At the HSE06 on r2SCAN geometries level, an O atom (bonded to 2 Ga and 1 Zn; to 2 Ga and 2 Zn without the defect; 2.79 Å from the defect) at an O vacancy holding two H (charge 0; as two H on metals; the missing O was bonded to 2 Ga and 1 Zn; nearest metals Ga at 1.8 Å, Zn at 2.0 Å, Ga at 2.8 Å, Zn at 3.2 Å and Zn at 3.3 Å) in amorphous Ga-Zn-O with Ga:Zn = 1:5 (remark: such values missed their lab check; a learned potential made the glass; includes a lasting rearrangement of the glass; the sign means little, as η is near 1) shows a NQCC C_Q for ¹⁷O of -5.39 MHz.